Calculated properties

BaMo(PO4)2 (#147) by r²SCAN+U -> m* of holes parallel to the (001) plane 3.1 m_0, effective hole mass along the crystallographic c axis 24 m_0
C4H7LiO6 (#14) by r²SCAN+rVV10 -> hole effective mass along a direction 20° from [101] 32 m_0, effective hole mass along a direction 22° from the a axis 38 m_0
Au3InAl (#11) by r2SCAN meta-GGA -> Bader volume averaged over Au sites 23.3 Å³, Bader volume averaged over In sites 18.9 Å³, Bader volume averaged over Al sites 6.3 Å³
Zr2NbRu (#123) by r2SCAN meta-GGA -> unscreened free-carrier plasma energy ħω_p 5.53 eV, minimum Drude plasma frequency over polarization directions 4.14 eV, lowest plasmon frequency 11.15 eV, plasmonic figure of merit −ε′/ε″ at 633 nm 0.06, solar-weighted absorptance of an optically thick sample 37 %, daylight transmittance of a 10 nm film 22 %
alunite (KAl3(SO4)2(OH)6) by GW (G0W0 from r²SCAN) -> theoretical direct band gap 10.11 eV, quasi-particle pole strength at the valence band top 0.82, quasiparticle renormalization factor Z at the CBM 0.87
BaSeS3 (#11) by r²SCAN+rVV10 -> splitting of the top two valence bands 0.15 eV
La2Pd3PtGa2 (P3m1) by r2SCAN meta-GGA -> bulk modulus B_0 96 GPa
CaCoCuGe2 (#119) by r2SCAN meta-GGA -> electric field gradient V_zz at Ge 7.58 ×10²¹ V/m², EFG asymmetry (Ge) 0.33, magnitude of e²qQ/h at the Ge site 35.9 MHz, highest Ge NQR frequency 5.93 MHz
Sr2CdO2I2 (#14) by r²SCAN+rVV10 -> V/N 25 Å³ per atom
CuCdNp2O8 (#65) by r²SCAN shifted to the HSE06 gap -> refractive index extrapolated to infinite wavelength 2.21, optical dielectric constant 4.90, refractive index n (λ = 589 nm) 2.29, long-wavelength birefringence 0.264, birefringence value (Δn) at λ = 589 nm 0.285, reciprocal dispersive power 20
Ba6Pt2NBr3 (C2/m) by r²SCAN+rVV10 -> electron occupation of the 4p subshell per bromine atom 5.7, mean energy of the filled bromine 4p states measured from the Fermi level -5.57 eV
MnPdAu2 (#123) by r2SCAN meta-GGA -> magnetization M 0.0 μB/atom
SrNi2SnSb (#129) by r2SCAN meta-GGA -> electric field gradient V_zz at Sr 1.52 ×10²¹ V/m², EFG asymmetry (Sr) 0.00, magnitude of e²qQ/h at the Sr site 11.2 MHz, highest Sr NQR frequency 1.87 MHz, electric field gradient V_zz at Sn -13.1 ×10²¹ V/m², EFG asymmetry (Sn) 0.00
Ca4GeSb (P4/mmm) by r2SCAN meta-GGA -> stiffness coefficient c11 68.8 GPa, stiffness coefficient c12 29.8 GPa, stiffness coefficient c13 15.9 GPa, stiffness coefficient c33 81.7 GPa, stiffness coefficient c44 19.3 GPa, stiffness coefficient c66 33.7 GPa
Zr5Ir2In4 (#55) by r2SCAN meta-GGA -> DOS at E_F 0.25 per eV per atom
ordered Cs0.5Li0.5F (#15) by r²SCAN shifted to the HSE06 gap -> direct absorption onset at α = 1 μm⁻¹ 8.66 eV, theoretical E_onset − E_g 0.10 eV, direct absorption onset at α = 10 μm⁻¹ 9.27 eV, direct optical absorption coefficient α at λ = 589 nm 0.00 per μm, maximum theoretical PV efficiency for a 0.5-micrometer-thick absorber (direct absorption only) 0.0 %